## ZrSnGe2O8 in P-1
PBEsol results
shear modulus (Hill average): 122.8 GPa
Young's modulus (Hill average): 313.8 GPa
highest zone-centre vibration of the computed cell: 727.8 cm⁻¹
Poisson's ratio (Hill average): 0.277
longitudinal speed of sound in a polycrystal: 7.735 km/s
transverse speed of sound in a polycrystal: 4.293 km/s

## diamond-cubic Ge in Fd-3m
PBE results
remark: doubtful
shear modulus (Hill average): 38.82 GPa
Young's modulus (Hill average): 95.59 GPa
elastic constant C11: 98.23 GPa
elastic constant C12: 39.78 GPa
elastic constant C44: 46.94 GPa
Poisson's ratio (Hill average): 0.231
experiment: shear modulus 52 GPa (diamond cubic, 300 K, square root of c44(c11-c12)/2 from single-crystal constants), Young's modulus 131.6 GPa (isotropic aggregate from single-crystal elastic data), C11 128.35 GPa (single crystal, 298 K), C12 48 GPa (single crystal, 300 K), C44 67.1 GPa (single crystal, 298 K), Poisson's ratio 0.28

## Na6AuCuO4 in Cmmm
MACE-MPA-0 (machine-learned potential) results
shear modulus (Hill average): 15.33 GPa
Young's modulus (Hill average): 40.50 GPa

## BiSbTe3 in Immm
MACE-MPA-0 (machine-learned potential) results
remark: doubtful: it relaxed to a cell whose proportions differ from the given one's by over 8%
shear modulus (Hill average): 8.80 GPa
Young's modulus (Hill average): 24.47 GPa

## ScZnAlO4 in R3m
SevenNet-0 (machine-learned potential) results
shear modulus (Hill average): 63.33 GPa
Young's modulus (Hill average): 168.6 GPa
elastic constant C11: 250.6 GPa
elastic constant C12: 126.2 GPa
elastic constant C13: 117.6 GPa
elastic constant C33: 272.9 GPa

## Ag9GaSn2 in P-3m1
PET-MAD-S 1.6 (machine-learned potential) results
shear modulus (Hill average): 14.87 GPa
Young's modulus (Hill average): 41.77 GPa
highest zone-centre vibration of the computed cell: 149.7 cm⁻¹
energy of mixing from Ag3Ga and Ag3Sn in the Pm-3m structure: 7.201 meV/atom
Poisson's ratio (Hill average): 0.404
longitudinal speed of sound in a polycrystal: 3.099 km/s

## MoWSi2O8 in Immm
PET-OMat-S (machine-learned potential) results
shear modulus (Hill average): 123.1 GPa
Young's modulus (Hill average): 311.1 GPa
highest zone-centre vibration of the computed cell: 837.8 cm⁻¹
energy of mixing from MoSiO4 and WSiO4 in the Cmmm structure: -9.326 meV/atom
Poisson's ratio (Hill average): 0.263
longitudinal speed of sound in a polycrystal: 7.741 km/s

## SrCaAu4O8 in I-4
PBEsol results
shear modulus (Hill average): 46.83 GPa
Young's modulus (Hill average): 122.8 GPa
highest zone-centre vibration of the computed cell: 621.9 cm⁻¹
energy of mixing from SrAu2O4 and CaAu2O4 in the I41/a structure: 3.127 meV/atom
Poisson's ratio (Hill average): 0.311
longitudinal speed of sound in a polycrystal: 4.288 km/s

## sodium iodide in F-43m
RPBE results
shear modulus (Hill average): 2.25 GPa
Young's modulus (Hill average): 6.31 GPa
elastic constant C11: 12.11 GPa
elastic constant C12: 10.19 GPa
elastic constant C44: 3.92 GPa
experiment: NaI (Fm-3m): shear modulus 8.5 GPa (polycrystal, 298 K); NaI (NaCl structure, Fm-3m): Young's modulus 21.85 GPa (polycrystal, 298 K, Voigt-Reuss-Hill average of single-crystal constants, from single-crystal elastic constants)

## WMoC in I-4m2
PET-MAD-S 1.6 (machine-learned potential) results
shear modulus (Hill average): 141.1 GPa
Young's modulus (Hill average): 365.6 GPa
elastic constant C11: 617.9 GPa
elastic constant C12: 133.0 GPa
elastic constant C13: 179.9 GPa
elastic constant C33: 467.1 GPa

## In5PAsSb3 in R3m
MACE-MPA-0 (machine-learned potential) results
shear modulus (Hill average): 18.11 GPa
Young's modulus (Hill average): 47.93 GPa
elastic constant C11: 76.70 GPa
elastic constant C12: 34.05 GPa
elastic constant C13: 27.29 GPa
elastic constant C33: 75.85 GPa

## TiCrN2 in P-6
PET-OMat-S (machine-learned potential) results
shear modulus (Hill average): 117.3 GPa
Young's modulus (Hill average): 302.1 GPa
elastic constant C11: 403.2 GPa
elastic constant C12: 212.1 GPa
elastic constant C13: 102.7 GPa
elastic constant C33: 493.8 GPa

## Y2ScAl3N6 in C2/m
PET-MAD-S 1.6 (machine-learned potential) results
shear modulus (Hill average): 114.7 GPa
Young's modulus (Hill average): 286.7 GPa
highest zone-centre vibration of the computed cell: 701.8 cm⁻¹

## fcc nickel
SevenNet-l3i5 (machine-learned potential) results
shear modulus (Hill average): 85.90 GPa
Young's modulus (Hill average): 227.6 GPa
elastic constant C11: 282.9 GPa
elastic constant C12: 183.3 GPa
elastic constant C44: 123.8 GPa
Poisson's ratio (Hill average): 0.325
experiment: shear modulus 76 GPa (typical value), Young's modulus 210 GPa (approximate), C11 250 GPa (single crystal, 298 K, demagnetised), C12 151 GPa, C44 124.7 GPa (fcc), Poisson's ratio 0.31 (fcc, 298 K)

## ordered AlP0.5Sb0.5 in Pmm2
PET-OMat-S (machine-learned potential) results
shear modulus (Hill average): 34.87 GPa
Young's modulus (Hill average): 87.92 GPa
Poisson's ratio (Hill average): 0.261
Vickers hardness (empirical estimate): 5.265 GPa
longitudinal speed of sound in a polycrystal: 5.614 km/s
transverse speed of sound in a polycrystal: 3.194 km/s

## Ag2In2Te3Se in Fmm2
PBEsol results
shear modulus (Hill average): 13.95 GPa
Young's modulus (Hill average): 38.07 GPa
highest zone-centre vibration of the computed cell: 187.1 cm⁻¹
energy of mixing from AgInTe2 and AgInSe2 in the P-4m2 structure: 5.619 meV/atom
Poisson's ratio (Hill average): 0.364
longitudinal speed of sound in a polycrystal: 3.306 km/s

## bcc antimony
PET-OMAD-S (machine-learned potential) results
shear modulus (Hill average): 15.27 GPa
Young's modulus (Hill average): 42.64 GPa
Poisson's ratio (Hill average): 0.396
longitudinal speed of sound in a polycrystal: 3.376 km/s
transverse speed of sound in a polycrystal: 1.400 km/s
elastic Debye temperature: 159.3 K
experiment: Sb (R-3m): Young's modulus 77.9 GPa (298 K), Debye temperature 200 K (0 to 300 K, approximate value); Sb (rhombohedral, R-3m): Poisson's ratio 0.33 (polycrystal, derived from measured elastic moduli), longitudinal speed of sound 3140 m/s (293 K); Sb (trigonal, R-3m): shear modulus 20 GPa; Sb (α-As type, R-3m): transverse speed of sound 1800 m/s

## GeBi2Se2Te2 in R3m
LDA results
shear modulus (Hill average): 27.72 GPa
Young's modulus (Hill average): 68.81 GPa
elastic constant C11: 93.51 GPa
elastic constant C12: 24.37 GPa
elastic constant C13: 29.75 GPa
elastic constant C33: 54.47 GPa

## Cd4Hg2SeS5 in P3m1
PET-OMat-S (machine-learned potential) results
shear modulus (Hill average): 16.80 GPa
Young's modulus (Hill average): 45.28 GPa
elastic constant C11: 77.46 GPa
elastic constant C12: 38.18 GPa
elastic constant C13: 33.00 GPa
elastic constant C33: 83.58 GPa

## zinc-blende gallium phosphide
PET-MAD-S 1.6 (machine-learned potential) results
shear modulus (Hill average): 49.65 GPa
Young's modulus (Hill average): 122.8 GPa
elastic constant C11: 122.8 GPa
elastic constant C12: 55.46 GPa
elastic constant C44: 64.45 GPa
Poisson's ratio (Hill average): 0.237
experiment: shear modulus 56.5 GPa, Young's modulus 140 GPa, C11 140.5 GPa (zinc blende, 300 K), C12 62.03 GPa (zinc blende, 300 K), C44 70.5 GPa (cubic, single crystal), Poisson's ratio 0.31 (single crystal)

## Cs2SnPbI6 in Pmn21
PET-OMat-S (machine-learned potential) results
shear modulus (Hill average): 4.43 GPa
Young's modulus (Hill average): 11.47 GPa
highest zone-centre vibration of the computed cell: 126.7 cm⁻¹
energy of mixing from CsPbI3 and CsSnI3 in the Pnma structure: 0.080 meV/atom
Poisson's ratio (Hill average): 0.294
longitudinal speed of sound in a polycrystal: 1.798 km/s

## Au2As2P in C2/m
PET-OMat-S (machine-learned potential) results
shear modulus (Hill average): 21.51 GPa
Young's modulus (Hill average): 58.08 GPa
highest zone-centre vibration of the computed cell: 383.0 cm⁻¹
energy of mixing from Au2P3 and Au2As3 in the C2/m structure: 56.96 meV/atom
Poisson's ratio (Hill average): 0.350
longitudinal speed of sound in a polycrystal: 3.286 km/s

## HfZrTiGeO8 in I-4
SevenNet-0 (machine-learned potential) results
shear modulus (Hill average): 53.44 GPa
Young's modulus (Hill average): 147.2 GPa
elastic constant C11: 340.4 GPa
elastic constant C12: 171.5 GPa
elastic constant C13: 125.5 GPa
elastic constant C33: 292.8 GPa

## Mg6SiGe2 in Immm
PBE+D3(BJ) results
shear modulus (Hill average): 49.57 GPa
Young's modulus (Hill average): 116.9 GPa
Poisson's ratio (Hill average): 0.179
longitudinal speed of sound in a polycrystal: 6.750 km/s
transverse speed of sound in a polycrystal: 4.222 km/s
elastic Debye temperature: 500.4 K